DFT results

hybrid DFT (HSE06) run on scandium pyrosilicate (P2₁/c, #14) finished: calculated Eg^dir = 6.72 eV
DFT (r2SCAN) run on Hf3ZrO8 (I-42m) finished: calculated Eg^dir = 5.06 eV
HSE06+D3 run on Ag₂S₂SnTe (Cmc2₁, #36) finished: calculated Eg^dir = 1.23 eV, calculated band gap in the presence of spin-orbit coupling = 1.17 eV, density = 5.59 g/cc, formation energy with respect to competing phases = 104 meV/atom
hybrid DFT (HSE06) run on SrCrReO6 (P312) finished: calculated Eg^dir = 2.44 eV, calculated band gap in the presence of spin-orbit coupling = 2.35 eV
hybrid DFT (HSE06) run on PSSe₂Tl (Immm, #71) finished: calculated Eg^dir = 2.17 eV, calculated band gap in the presence of spin-orbit coupling = 2.14 eV, density = 4.81 g/cc, formation energy with respect to competing phases = 4 meV/atom
r2SCAN+U run on NaO₇V₃ (Pnma, #62) finished: calculated Eg^dir = 1.03 eV
HSE06+D3 run on AgAsIn₂Se₂ (I-4m2, #119) finished: calculated Eg^dir = 0.64 eV, calculated band gap in the presence of spin-orbit coupling = 0.55 eV, density = 5.83 g/cc, formation energy with respect to competing phases = 14 meV/atom
hybrid DFT (HSE06) run on Mg₂O₈Te₃ (C2/c, #15) finished: calculated Eg^dir = 4.89 eV